DFT results

MS-PBEl gives Ga2Se2Te in I41md (+0.5% biaxial strain in the (100) plane) (remark: doubtful) a hole mass (harmonic mean over directions) of 0.545 m_e.

TASK predicts that Hf4FeAl2O in P-3m1 has a net moment of 0.10 μB/atom.

SevenNet-0 (machine-learned potential) predicts that rhombohedral ordered Hg₀.₅Zn₀.₅S₀.₅Te₀.₅ in #160 (remark: without LO-TO splitting) has a top optical phonon of 241 cm-1.

HSE06 predicts that tetragonal Nb₅Cu in #123 has a lowest optical phonon at the zone centre (negative if imaginary) of 75.41 cm⁻¹.

PBEsol gives zircon-type scandium orthovanadate (ε = -3.6% along [001], all other strain components zero) a median energy of the optical transitions of 6.496 eV, an energy relative to the unstrained cell of 16.93 meV/atom and a uniaxial stress, positive in tension of -13.10 GPa.

HSE06 predicts that monoclinic Co₄PdPt in #8 has a density of states within about 0.2 eV of the Fermi level of 0.279 states/eV per atom, a spin polarisation near the Fermi level of -17.74 % and a largest spin moment on one atom of 2.233 μB.

r2SCAN gives rhombohedral Ta₂WB₆ in #166 (-2% uniaxial deformation along [11-20]) a volume of 9.0 Å³/atom.

HSE06 predicts that W2Ru in I4/mmm has a density of states within about 0.2 eV of the Fermi level of 0.756 states/eV per atom and a mean Fermi velocity of 5.827 10⁵ m/s.

HSEsol gives CaIn2Te4 in I422 (-4.5% biaxial strain in the (001) plane) a computed band gap of 1.10 eV.

vdW-DF2 gives Ti2PBi in P63/mmc (remark: without LO-TO splitting) a top optical phonon of 356 cm-1.

PBEsol predicts that rhombohedral Ti₃TaC₂N₂ in #166 has a lattice constant a of 3.040 Å, a lattice constant c of 29.69 Å, a density of 7.894 g/cm³, a mean distance to the nearest neighbour of 2.136 Å, a shortest distance from Ta to its first shell of neighbours of 2.190 Å and a longest distance from Ta to its first shell of neighbours of 2.190 Å.

HSE06@PBE gives hexagonal sodium metagallate in #194 a computed smallest direct gap of 2.949 eV.

mBJ gives orthorhombic Nb₂SbO₇F in #65 (-1.5% equibiaxial strain in (001)) a mean electron mass of 0.90 m_e.

r2SCAN gives orthorhombic Ru₂Ir₃Ag₃ in #25 a computed band gap of 0.00 eV.

LDA predicts that tetragonal VZnGa₂ in #119 has a density of states within about 0.2 eV of the Fermi level of 0.477 states/eV per atom and a mean Fermi velocity of 3.734 10⁵ m/s.

PBEsol+DMFT predicts that Ni3Pt2Ag in Cm has a computed band gap of 0.00 eV.